GaGeHSr (space group P3m1, #156), under biaxial strain of +2% in the (0001) plane / PBE0@PBE / theoretical smallest direct gap: 1.217 eV
marcasite FeS2 (space group Pnnm), at 5 GPa / PBE0 / theoretical smallest direct gap: 3.489 eV